[DFT-PBEsol] tetragonal Cu2ZnSnS4 (CZTS) (I-4), Nb-on-Sn substitution (Nb_{Sn}), 1 in 4 (remark: doubtful: the moment doesn't fit the electron count, so bands are partly filled on this k-mesh): total magnetic moment per cell = 0.888 μB, largest local magnetic moment (spin contribution) = 0.558 μB
[r²SCAN+D3(BJ)] monoclinic Bi4S4I3Cl (Pm): mean separation ⟨d⟩ between chlorine and its 2 closest neighbors = 2.903 angstrom, mean separation ⟨d⟩ between iodine and its 2 closest neighbors = 3.200 angstrom